Computed values

rVV10 predicts that Ga2Se2S3 [C2/m] has a mean electron effective mass of 0.20 m_e.